{"formula": "inverse Heusler Fe₂CoGe", "xc": "PBEsol+DMFT", "highest long-lived on-site d-electron moment in the paramagnetic (PM) phase [μ_B]": 2.491, "max. instantaneous d moment [μ_B]": 2.707}
{"formula": "tetragonal MoNi₂Zn", "sg": "#123", "case": "(110) facet, 11.1 Å thick film", "xc": "r2SCAN+rVV10", "surface formation energy [J m-2]": 2.70}